Calculated properties

Q: What does r²SCAN give for F_O-Al_Si in ZrSiO4 [I41/amd] (net charge 0 e)?
A: The Bader charge on a single O atom at 2.0 Å from the defect centre is -1.44 e, the q_Bader(O) averaged over 2 atoms 2.2 Å from the defect center is -1.43 e, the Bader charge on a single Zr atom at 2.7 Å from the defect centre is 2.75 e, the q_Bader(O) averaged over 2 atoms 3.0 Å from the defect center is -1.49 e, the Bader charge on a single Zr atom at 3.0 Å from the defect centre is 2.75 e and the q_Bader(O) averaged over 2 atoms 3.1 Å from the defect center is -1.48 e.